DFT results

Within PET-OMat-S (machine-learned potential), Cs2TlInI4 [P2/m] is found to have a formation energy of -1.17 eV per atom.